First-principles data

With DFT (PBEsol), we obtain for rhombohedral Sr8Ir4Fe3Co (space group R3m) (using the Sr8Ir4CoPt3 cell parameters) a mean density of states in a window of roughly ±0.4 eV centred on E_F of 0.907 states/eV per atom, a spin polarisation in the vicinity of the Fermi level of -41.06 % and a largest atomic spin magnetic moment of 2.369 μB. Calculations on monoclinic RhTeCl (space group C2/m) with r²SCAN+rVV10 yield a harmonic mean of the directional hole effective masses of 1.225 m0.